Computed values

We ran GGA-PBEsol on Au2ZnGeTe4 [I-4] (remark: doubtful) and found that its lattice thermal conductivity along the c axis at 300 K is 0.735 W/(m K).

When Ga5InSb6 [R3] ((0001) in-plane biaxial strain of -1%) is calculated with r2SCAN0, the calculated smallest direct gap is 1.429 eV.

When Pt4S7Te [R3m] is calculated with DFT-LDA, the bulk modulus is 58 GPa.

We ran r²SCAN on VWN [C2/m] and found that its density of states within about 0.2 eV of the Fermi level is 0.551 states/eV per atom, its Drude plasma energy (mean over directions) is 3.359 eV and its resistivity times mean free path, ρλ (mean over directions) is 14.33 10⁻¹⁶ Ω m².

When CuIr [R-3m] is calculated with GGA-PBEsol, the density of states within about 0.2 eV of the Fermi level is 1.124 states/eV per atom, the mean Fermi velocity is 3.791 10⁵ m/s, the shear modulus (Hill average) is 110.0 GPa, the Young's modulus (Hill average) is 291.0 GPa, the elastic constant C11 is 482.0 GPa and the elastic constant C12 is 210.0 GPa.

We ran r²SCAN on hexagonal WSi2 (uniaxially strained by +1.6% along [11-20]) and found that its energy relative to the unstrained cell is 4.178 meV/atom and its uniaxial stress, positive in tension is 6.168 GPa.

When Ni2FeMgC [P4/mmm] (-1.5% [100] uniaxial strain, lateral dimensions fixed) is calculated with DFT-LDA, the net moment is 0.00 μB/atom.

We ran HSE on Pd2MoZr3Si3 [Amm2] and found that its energy of formation is -1.01 eV/atom.

When SrNaAs [F-43m] is calculated with GGA-PBEsol, the bulk modulus is 31 GPa.

When ZrBa2Li2S5 [C2/m] ((001) in-plane biaxial strain of -0.5%) is calculated with evGW0@r2SCAN, the calculated band gap is 2.49 eV.

When Nb5Cr [Cmmm] (-1.2% biaxial strain in the (010) plane) is calculated with SevenNet-l3i5 (machine-learned potential), the energy relative to the unstrained cell is 2.699 meV/atom and the mean in-plane stress, positive in tension is -2.023 GPa.

When BaMgO2 [P3121] is calculated with r²SCAN, the lattice constant a is 5.902 Å, the lattice constant c is 6.752 Å, the density is 4.736 g/cm³ and the mean distance to the nearest neighbour is 2.132 Å.

When CuPt3 [Cmmm] is calculated with GGA-PBEsol, the density of states within about 0.2 eV of the Fermi level is 0.825 states/eV per atom, the mean Fermi velocity is 5.038 10⁵ m/s, the Drude plasma energy (mean over directions) is 7.433 eV and the resistivity times mean free path, ρλ (mean over directions) is 5.899 10⁻¹⁶ Ω m².

We ran optB88-vdW on Ga2In2S3Se [P3m1] (P = 3 GPa) and found that its volume is 23.9 Å³/atom.

We ran GGA-PBEsol on Ag2Sc3In [P4/mmm] and found that its energy of formation is -0.38 eV/atom.

We ran HSE06+BSE on CdNa2I4 [Cmmm] and found that its binding energy of the lowest direct exciton is 0.822 eV, its energy of the lowest bright exciton is 2.967 eV and its refractive index at 589 nm with excitons is 2.183.